DFT results

HfTaNi6 (P-6m2, no. 187) by LDA (VWN) => calculated bandgap energy 0.00 eV
Pb2ZrTiO6 (P4/mmm, no. 123) by mBJ => calculated bandgap energy 2.41 eV